Simulation summary

Hf3Rh [Cmcm, #63] by r2SCAN+SOC -> density of states within about 0.2 eV of the Fermi energy 0.889 states/eV per atom
Ga2ScB3N6 [P-62m, #189], with the lattice vectors of Ga2AlB3N6 by HSE06+D3 -> theoretical minimum direct band gap 2.341 eV
C3S8 [P-1, #2] by LDA -> directionally averaged hole effective mass (harmonic mean) 1.011 m0
Pt2Ni [Cmcm, #63], with the lattice vectors of Ir2Ni by AM05 -> density of states within about 0.2 eV of the Fermi energy 1.475 states/eV per atom, spin polarization ratio near the Fermi energy -37.30 %, largest atomic spin magnetic moment 0.659 μ_B
Pt7Pb [Fm-3m] by MS-B86bl (remark: doubtful: the average over energy may be far from the value at the Fermi level itself, and can even change the other way) -> density of states within about 0.2 eV of the Fermi energy 1.147 states/eV per atom
Co5Hg [Cmmm] by PBEsol -> volume 11.9 A^3/atom
MgZnGe [P63/mmc] by HSE06 -> formation energy -0.05 eV/atom
La2Cu2AlInGa4 [Pmm2, #25], biaxially strained by +1.5% in the (100) plane, cell otherwise fixed by PBEsol -> density of states within about 0.2 eV of the Fermi energy 0.287 states/eV per atom, E_strain 5.400 meV atom⁻¹, mean in-plane stress σ∥ (positive = tensile) 2.884 GPa
NOIF4 [I4cm, #108], P = 1 GPa by PBEsol+D3(BJ) -> volume 14.7 A^3/atom
YSc2AlN4 [C2/m, #12], +2% isotropic strain within the (010) plane by SCAN -> theoretical energy band gap 0.82 eV
LaPtGe2Si [I4mm, #107] by HSE06 (remark: without LO-TO splitting) -> ω_max(Γ) 363 cm⁻¹
CuGaSiSe4 [Aem2] by PET-OMat-S (machine-learned potential) -> transverse elastic wave velocity in the polycrystal 2.105 km s⁻¹, Debye characteristic temperature from elastic data 240.8 K